First-principles data

Q: What does RPBE//rev-vdW-DF2 give for the reaction Ru(CH2CHCH2)2(cod)* + O* → Ru(CH2CHCH2)(CH2CCH2)(cod)* + OH* on Ru(0001) (cod: 1,5-cyclooctadiene)?
A: The Ea relative to separately adsorbed reactants is 1.40 eV.

Task: estimate the RPBE//rev-vdW-DF2 result for the elementary step MoOCl3* + Si* → MoOCl2* + SiCl* on Mo(110).
Answer: Ea relative to separately adsorbed reactants 1.07 eV

Q: What does r2SCAN+rVV10//rev-vdW-DF2 give for the reaction of adsorbed hfac with adsorbed CH3CH2OH to give adsorbed Hhfac and adsorbed CH3CH2O on Rh(111) (Hhfac: hexafluoroacetylacetone (enol), hfac: hexafluoroacetylacetonate) (remark: the same calculation in rev-vdW-DF2 missed its lab check; a lower minimum lies just before the saddle; the slab's lower magnetic state isn't used)?
A: The Ea relative to separately adsorbed reactants is 0.09 eV.

Task: estimate the r2SCAN+rVV10//rev-vdW-DF2 result for the elementary step *Zn(C2H5)2 + *IrCl(CO)3 → *Zn(C2H5)2Cl + *Ir(CO)3 on the Ir(111) surface (remark: the same calculation in rev-vdW-DF2 missed its lab check; a reactant or product has no intact minimum; further bonds break past the saddle).
Answer: Ea relative to separately adsorbed reactants 0.05 eV